Simulation summary

B interstitial migration in elemental ruthenium in P6_3/mmc (parallel to [001], where diffusion is fastest, B2H6 and H2 partial pressures of 1 bar each, dilute-solution approximation, ignoring compound formation) was studied in r2SCAN+rVV10 + harmonic transition-state theory on rescaled r2SCAN geometries and vibrations (remark: the same calculation in r2SCAN missed its lab check on diffusivities; beyond the dilute limit, so only a formal value), where its log10 permeability in atoms/(m·s) at 400 °C equals 8.0 and its log10 permeability in atoms/(m·s) at 800 °C equals 15.4.
Within r2SCAN + harmonic transition-state theory, N interstitial migration in platinum in Fm-3m (N2 pressure of 1 bar, dilute limit assumed, compound phases excluded) (remark: this method missed its lab check on diffusivities; run without spin, though r2SCAN would give the crystal moments) is found to have a log10 permeability in atoms/(m·s) at 100 °C of -32.7, a log10 permeability in atoms/(m·s) at 400 °C of -10.0 and a log10 permeability in atoms/(m·s) at 800 °C of 0.6.
Within r2SCAN+rVV10 + harmonic transition-state theory on rescaled r2SCAN geometries and vibrations, F interstitial migration in titanium in P6_3/mmc (fastest diffusion direction, nearly isotropic, p(F2) = 1 bar, assuming a dilute solution and no compound formation) (remark: not checked against measurements; beyond the dilute limit, so only a formal value) is found to have a log10 permeability in atoms/(m·s) at 100 °C of 51.7, a log10 permeability in atoms/(m·s) at 400 °C of 37.0 and a log10 permeability in atoms/(m·s) at 800 °C of 30.3.
N interstitial migration in trinickel silicide in Pm-3m (exposed to NH3 and H2 at 1 bar each, extrapolated from infinite dilution, ignoring compound formation) was studied in PBEsol + harmonic transition-state theory on rescaled r2SCAN geometries and vibrations (remark: not checked against measurements; reaching this path from the most stable site may cost more), where its log10 permeability in atoms/(m·s) at 100 °C equals -29.0, its log10 permeability in atoms/(m·s) at 400 °C equals -5.5 and its log10 permeability in atoms/(m·s) at 800 °C equals 5.6.
Within r2SCAN + harmonic transition-state theory, O interstitial migration in tantalum(III) nitride in P-6m2 (direction of maximum diffusivity [001], in O2 at 1 bar, extrapolated from infinite dilution, compound phases not considered) (remark: not checked against measurements; a lower path may have been missed) is found to have a log10 permeability in atoms/(m·s) at 100 °C of -41.4, a log10 permeability in atoms/(m·s) at 400 °C of -15.1 and a log10 permeability in atoms/(m·s) at 800 °C of -2.8.
B interstitial migration in AlOs in Pm-3m (exposed to B2H6 and H2 at 1 bar each, extrapolated from infinite dilution, ignoring compound formation) was studied in r2SCAN+rVV10 + harmonic transition-state theory on rescaled r2SCAN geometries and vibrations (remark: not checked against measurements; beyond the dilute limit, so only a formal value), where its log10 permeability in atoms/(m·s) at 400 °C equals 8.2 and its log10 permeability in atoms/(m·s) at 800 °C equals 15.9.
Within RPBE + harmonic transition-state theory on rescaled r2SCAN geometries and vibrations, I interstitial migration in scandium trialuminide in Pm-3m (at rest I takes a site of Al and pushes that atom out, under 1 bar each of HI and H2, as if the solution stayed dilute and no compound formed) (remark: not checked against measurements; the small cell strains the interstitial, raising its energy; the small cell strains the saddle, raising its energy) is found to have a log10 permeability in atoms/(m·s) at 100 °C of -73.2, a log10 permeability in atoms/(m·s) at 400 °C of -33.0 and a log10 permeability in atoms/(m·s) at 800 °C of -14.3.
Within PBEsol + harmonic transition-state theory on rescaled r2SCAN geometries and vibrations, N interstitial migration in titanium trialuminide in I4/mmm (parallel to the (001) plane, where diffusion is fastest, p(N2) = 1 bar, dilute limit, compound formation neglected) (remark: not checked against measurements; beyond the dilute limit, so only a formal value) is found to have a log10 permeability in atoms/(m·s) at 100 °C of 12.2, a log10 permeability in atoms/(m·s) at 400 °C of 14.9 and a log10 permeability in atoms/(m·s) at 800 °C of 16.2.